Compound  Symmetry  Case  Method  Remark  Result
gas-phase reaction ZrCl3(Me-amd) → ZrCl2(Me-amd) + Cl  -  Me-amd: N,N'-dimethylacetamidinato  ωB97M-V//PBE0-D3(BJ)  not checked against measurements  BDE at 298 K 460.5 kJ mol⁻¹; G(products) − G(reactants) at 298 K and 1 bar 424 kJ mol⁻¹; G(products) − G(reactants) at 500 K and 1 bar 398 kJ mol⁻¹; G(products) − G(reactants) at 700 K and 1 bar 373 kJ mol⁻¹
amorphous HfO2 with 6.7×10¹⁴ OH/cm²  -  acetic acid adsorbed, 1.19 nm² cell  HSE06-D3(BJ)//r²SCAN+rVV10  not checked against measurements; one patch of a glass that a learned potential made  molecular adsorption energy (negative if bound) -1.31 eV
reaction CuF(NH2)(g) + e⁻ → Cu(NH2)⁺(g) + F(g) + 2e⁻  -  -  ωB97M-V//ωB97X-D3(BJ)  not checked against measurements; the double hybrid and the other functionals disagree  E_th (thermochemical, 0 K) 12.10 eV
H2S on amorphous SiO2 (4.1 F per nm²)  -  coverage 0.69 per nm², intact  r²SCAN+rVV10  one small patch, and a learned potential made the glass; the surface is metastable, as it has a lower form  net Bader charge of the adsorbate 0.02 e; shift in the local vacuum level above the surface upon adsorption -0.12 eV
InGaZnO4 (R3m) with [Ge_Zn] = 7.7×10²⁰ cm⁻³ (6.25% of all Zn sites)  -  crystal with Ga and Zn in separate layers, periodic array of neutral dopants, at the undoped r2SCAN lattice, no spin-orbit coupling  TASK on r²SCAN geometries  the same calculation in HSE06 missed its lab check  calculated ΔE_g on doping (host-like band edges) -0.087 eV
amorphous In-Ga-Zn-O (In:Ga:Zn = 2:1:2)  -  Zn atom (bonded to 4 O at 1.87 to 2.12 Å), defect-free, quenched sample 2  r²SCAN with semicore states  such values missed their lab check; a learned potential made the glass; the sign means little, as η is near 1  ⁶⁷Zn quadrupole coupling constant (C_Q) 34.2 MHz
C vacancy near the interface of SiO2 on the (0001) and (000-1) faces of 4H-SiC  -  0.6 Å into the 4H-SiC from interface 2, the C face, (000-1), of 4H-SiC against SiO2, at a site bonded to 4 Si, Fermi level at the VBM of 4H-SiC, against graphite  HISS  one site in one model; the defect moves or rebonds away from this site; not checked against measurements  formation energy, charge state +2 0.84 eV; formation energy, charge state +1 2.52 eV
diamond cubic elemental silicon  Fd-3m, no. 227  H–vacancy defect pair (H(i)–Va(Si)), charge -1, spin 1, about C3v symmetry, nucleus: Si with 4 Si at 2.36 to 2.37 Å, 2.37 Å from the atom with the most spin, mean of 6 alike  HSE  the ground state is unsure; the isotropic part lacks core polarization  ²⁹Si HFC A_xx (principal value of smallest magnitude) -8.20 MHz; median-magnitude eigenvalue of A(²⁹Si) -9.06 MHz; ²⁹Si HF tensor principal value A_ii (largest in magnitude) -15.3 MHz
AuAl  P2_1/m, no. 11  r2SCAN structure, axes b < a < c  HSE  -  mean Fermi velocity v_F 12.8 ×10⁵ m/s
amorphous InGaZnO4 with a low mass density of 4.75 g cm⁻³  -  O atom (bonded to 1 In and 1 Ga; to 2 In and 1 Ga without the defect; 1.73 Å from the defect) at interstitial H (charge -1; as a hydroxyl; nearest metals Zn at 2.5 Å, In at 2.7 Å, In at 2.7 Å, Ga at 2.9 Å and Ga at 3.6 Å)  r²SCAN  such values missed their lab check; a learned potential made the glass; it may ionize in a larger cell; metals trap two of the electrons, and in HSE06 such forms are almost never as stable as charge +1  electric quadrupole coupling constant C_Q of the O-17 nucleus -6.10 MHz; electric field gradient asymmetry parameter 0.61
atomic H adsorbed on Ru(0001) precovered with 1.3 cymene per nm²  -  1.59 nm² cell, cymene: p-cymene  rev-vdW-DF2  this method missed its lab check on clean surfaces; the clean surface's cell may differ in width  change in adsorbate binding energy from the clean surface (positive = weakened, negative = strengthened) -0.01 eV
cerium-doped HfO2, monoclinic P21/c polymorph, 9.38% cation-site doping  -  stress-free, one quasi-random Hf29Ce3O64 cell  LDA  not checked against measurements  average ion-clamped dielectric constant ε_∞ 5.22
the gas-phase reaction cyclo[C(CH2CH3)(SiH3)CHCHCHCH] → cyclo[C(SiH3)CHCHCHCH] + C2H5  -  -  ωB97M(2)//PBE0-D3(BJ)  -  enthalpy of reaction at 298 K 305.5 kJ mol⁻¹
a-InGaO (In:Ga = 3:1)  -  Ga atom (bonded to 4 O; 3.15 Å from the defect) at interstitial H (charge -1; as a hydroxyl; nearest metals In at 2.6 Å, Ga at 2.8 Å, Ga at 2.8 Å, In at 2.9 Å and Ga at 3.0 Å)  HSE06 on r²SCAN geometries  such values missed their lab check; a learned potential made the glass; it may ionize in a larger cell; metals trap two of the electrons, and in HSE06 such forms are almost never as stable as charge +1  ⁷¹Ga quadrupolar coupling constant C_Q 23.2 MHz
gaseous AlMe3(NH3)  -  name: amminetrimethylaluminium  binary-encounter-Bethe (BEB) theory on Hartree-Fock orbitals with an ωB97M-V threshold  not checked against measurements  total electron impact ionisation cross-section at 70 eV 16.0 Å²; total electron impact ionisation cross-section at 100 eV 15.3 Å²; total electron impact ionisation cross-section at 200 eV 11.8 Å²; total electron impact ionisation cross-section at 500 eV 6.76 Å²; total electron impact ionisation cross-section at 1000 eV 4.06 Å²
wurtzite gallium mononitride  P6_3mc, no. 186  vacancy–In defect pair (Va(Ga)–In(Ga)), in the lowest form on its migration path  GGA-PBEsol  a rival form or path lies close; not checked against measurements  minimum principal component of the elastic dipole tensor, charge state -3, Fermi level at the valence band maximum (positive for expansion) 10.4 eV; P_2 (principal elastic dipole components ordered P_1 ≤ P_2 ≤ P_3, positive = expansive), q = -3, E_F = E_VBM 10.8 eV; highest principal component of the elastic dipole tensor, P_max (charge state -3, Fermi level at the valence band maximum, positive for expansion of the host) 17.6 eV
pristine GaAs (110) facet  -  surface Ga atom (bonded to 3 As, and to N of the adsorbate; 0.4 Å below the adsorbate-free surface's top heavy atom) beside intact adsorbed pyridine, coverage 0.74 per nm²  r²SCAN ΔSCF on r²SCAN+rVV10 geometries  its lab check passed, but had no case like this; its calibration, in a metal, may not carry over  Ga 2p3/2 XPS peak position on a binding-energy scale zeroed at the adsorbate-free surface's vacuum level and calibrated with one measured line 1121.90 eV
adsorbed CH4 on the Si-terminated (011) surface of MnP-type RhSi (axis convention b < a < c)  -  -  rev-vdW-DF2  -  r(C–H) within the adsorbate 1.10 Å
amorphous form of In2O3  -  O atom (bonded to 4 In at 2.06 to 2.37 Å), defect-free, quenched sample 3  LAK on r²SCAN geometries  such values missed their lab check; a learned potential made the glass; the sign means little, as η is near 1  electric quadrupole coupling constant C_Q of the O-17 nucleus 2.93 MHz
β-Si3N4  P63/m  vacancy of N, charge 0, spin 1/2, on the N site with 3 Si at a mean 1.73 Å, about Cs symmetry, nucleus: N with 3 Si at 1.73 Å, 1.73 Å from the atom with the most spin  r²SCAN on HSE06 geometries  in a test radical the isotropic part was over 25% off the all-electron value  isotropic hyperfine parameter A_iso of ¹⁴N 30.6 MHz; ¹⁴N anisotropic hyperfine constant b (A∥ = a + 2b) 3.59 MHz
bare Cu(111)  -  reaction Ti(NMe2)4 → Ti(NMe2)3* + NMe2* (dissociative adsorption), 0.88 nm² cell  r²SCAN+rVV10  crowded by its periodic images  d(Ti–N) at the TS (bond cleaved) 3.20 Å; lower-bound estimate of the transition structure's imaginary frequency 137 cm⁻¹
a-SiO2/a-InGaZnO4 stack (model 2)  -  Ga atom (bonded to 3 O at 1.80 to 1.83 Å and 1 F at 1.86 Å; bonded to the added F; 3.6 Å into the amorphous InGaZnO4 from the interface) at an O vacancy with added 2 F (charge 0; 2.9 Å into the amorphous InGaZnO4 from the interface) in a stack  r²SCAN ΔSCF on HSE06 geometries  atoms' shifts narrowly missed their lab check; one small model of the interface; includes a wider rearrangement of the stack  Ga 2p binding energy shift relative to the average inside the defect-free amorphous InGaZnO4 0.30 eV
interstitial C at the Σ11 (113)[1-10] symmetric tilt grain boundary in fluorite NiSi2  -  most stable site, one solute atom per 0.72 nm²  r²SCAN  -  shortest C-Si distance from the solute 1.84 Å; shortest C-Ni distance from the solute 2.02 Å; net Bader charge of the C solute -2.35 e; Voronoi volume V_V of solute C 11.1 Å³
polar orthorhombic (Pca21) Hf0.5Zr0.5O2 with Bi on 12.5% of the cation sites and compensating vacancies on 3.12% of the O sites  -  stress-free, one quasi-random Hf14Zr14Bi4O62 cell  r²SCAN+rVV10  not checked against measurements  lattice constant a 5.326 Å; b-axis lattice constant 5.094 Å; lattice constant c 5.118 Å